Computed values

- zeta′-Au5Sn (#155), Zn-on-Sn substitution, on 1 of 4 sublattice sites: PET-OMAD-S (machine-learned potential) substitution energy -0.24 eV
- BaSiN2 (P21/c), C substituting for N (4-fold site), 1 in 16: PBE substitution energy 3.48 eV
- InGaSeTe (#160), Sb-on-Te substitution, on 1 of 7 sublattice sites: PBE+D3 (remark: doubtful: it includes the strain energy of another functional's geometry) substitution energy 1.02 eV
- BiSb3S3Te3, Sn-on-Sb substitution (site 2 of 3) in a sheet, on 1 of 6 sublattice sites: r2SCAN substitution energy -0.03 eV
- Cd3Zn2S3Se2 (#8), P-on-S substitution (next to 1 Cd and 3 Zn), on 1 of 9 sublattice sites: MACE-MPA-0 (machine-learned potential) substitution energy 1.29 eV
- Ba2TiSnO6 (#25), N-on-O substitution (site 5 of 5), on 1 of 24 sublattice sites: PBE substitution energy 5.16 eV
- Hg4ZnTe5 (Cm), Sb substituting for Te (site 5 of 5), 1 in 15: PW91 (remark: doubtful: it includes the strain energy of another functional's geometry) substitution energy 0.70 eV
- InAlS3 (#148), Sn-on-Al substitution, on 1 of 6 sublattice sites: PET-OMat-S (machine-learned potential) substitution energy 2.12 eV
- cuprite Cu2O, N-on-O substitution, on 1 of 8 sublattice sites: r2SCAN substitution energy 2.62 eV
- C2As2Te (#164), S-on-Te substitution, on 1 of 7 sublattice sites: LDA (remark: doubtful: it includes the strain energy of another functional's geometry) substitution energy -0.82 eV
- PbSnSeTe (R3m), Bi substituting for Te, 1 in 7: PET-OMat-S (machine-learned potential) substitution energy 1.22 eV
- Mg3PAs (Pm), Ag substituting for Mg (site 2 of 3), 1 in 18: SCAN (remark: doubtful: it includes the strain energy of another functional's geometry) substitution energy 1.88 eV
- wurtzite GaN, Fe-on-Ga substitution, on 1 of 24 sublattice sites: PBEsol substitution energy 2.24 eV
- Zr3Ag (#123), Zn-on-Ag substitution, -1% biaxial strain in the (001) plane, 1/8 doping: r2SCAN (remark: doubtful: it includes the strain energy of another functional's geometry) substitution energy -0.82 eV
- NbReSi (#157), Al-on-Si substitution (6-fold site), on 1 of 9 sublattice sites: r2SCAN+SOC (remark: doubtful: it includes the strain energy of another functional's geometry) substitution energy 0.67 eV
- ordered Ta0.5Nb0.5N (#174), P-on-N substitution (next to 2 Nb and 3 Ta), on 1 of 18 sublattice sites: r2SCAN (remark: doubtful: it includes the strain energy of another functional's geometry) substitution energy 3.96 eV
- TiO2 (#227), Ge-on-Ti substitution, on 1 of 8 sublattice sites: r2SCAN substitution energy 4.44 eV
- hexagonal Lu2O3, Sc-on-Lu substitution, -1.5% biaxial strain in the (0001) plane, 1/12 doping: PBE (remark: doubtful: it includes the strain energy of another functional's geometry) substitution energy -0.17 eV
- hexagonal CdS, In-on-Cd substitution, on 1 of 18 sublattice sites: PBE substitution energy 0.80 eV
- PdNiSi2 (#11), Au-on-Pd substitution, on 1 of 8 sublattice sites: PBEsol (remark: doubtful: it includes the strain energy of another functional's geometry) substitution energy 1.36 eV
- WMoSe2Te2 (#156), Cl-on-Se substitution (next to 3 Mo), on 1 of 8 sublattice sites: PBEsol (remark: doubtful: it includes the strain energy of another functional's geometry) substitution energy 0.60 eV
- Zr4Co7Ge6 (#229), Ta-on-Zr substitution, on 1 of 8 sublattice sites: SCAN (remark: doubtful: it includes the strain energy of another functional's geometry) substitution energy 1.67 eV
- Hf3Nb2C5 (#12), B-on-C substitution (site 3 of 3), on 1 of 15 sublattice sites: SevenNet-l3i5 (machine-learned potential) substitution energy 0.53 eV
- Hf2Zr2CN3 (#166), Sn-on-Zr substitution, on 1 of 8 sublattice sites: rev-vdW-DF2 (remark: doubtful: it includes the strain energy of another functional's geometry) substitution energy 6.77 eV